Computed values

DFT (r2SCAN) run on L12 Al3Sc(111) / about 10 Å of melt-quenched TaN / L12 Al3Sc(111) junction, the lowest in energy of 3 small samples, listed from the bottom up, close-packed rows parallel, the two leads twinned (remark: a learned potential made the glass; the film has reacted with the leads) finished: net charge per unit area of the bottom Al3Sc from Bader analysis = 6.8 e/nm², Bader charge per area on the TaN (positive = electron deficit) = -18.6 e/nm², Bader-partitioned net charge per unit area of the upper Al3Sc = 11.8 e/nm²